Simulation summary

PBEsol run on pristine Ru(0001), band of the C-H stretch of CH3 bonded to C (the lower in wavenumber of 2 such; 2 modes per cell) at the reacting site after the step SiH3(NiPr2) → SiH3* + NiPr2*, 1.0 nm² cell (remark: not checked against measurements; the product may have lower forms) finished: infrared intensity per cell for polarization perpendicular to the surface = 13 km/mol
r2SCAN run on Ga₂O₃ with an amorphous structure, Ga atom (bonded to 4 O; 3.46 Å from the defect) at an O vacancy with one H 3.0 Å away (charge -1; as H on metal; the missing O was bonded to 3 Ga; the metals nearest to the vacant site are Ga at 1.5 Å, Ga at 1.8 Å, Ga at 2.3 Å, Ga at 3.2 Å and Ga at 3.5 Å) (remark: not checked against measurements; a learned potential made the glass; metals trap two of the electrons; without the cell's charged background, about 0.2 eV higher per unit of positive charge; with the core hole its sign may differ) finished: initial-state contribution to the Ga 1s binding energy shift from the average over Ga atoms in the defect-free film = 0.12 eV, Ga 1s binding energy shift without final-state effects, relative to the same atom in the absence of the defect = 0.10 eV
DD-PBE0 on HSE06 geometries run on alpha-Al₂O₃ (R-3c), gallium–gallium complex (Ga_Al–Ga_Al), charge -1, spin 1/2, about C1 symmetry, nucleus: Ga with 4 O at 1.98 to 2.27 Å, part of the defect and with the most spin (remark: this charge is never the stable one) finished: ⁶⁹Ga quadrupole coupling constant = 21.9 MHz, Voronoi atomic spin population ρ = 0.444 electrons
r2SCAN+rVV10 run on Si(100)-(2×1), with one H on each dimer atom, band of the antisymmetric deformation of CH3 bonded to C (2 modes per cell) at the reacting site after the step Si-H* + Ru(EtCp)(dmpd) → Si-Ru(EtCp)* + Hdmpd (dmpd = 2,4-dimethylpentadienyl), 1.2 nm² cell (remark: the product may have lower forms) finished: assigned motion's contribution to the vibrational band = 77 %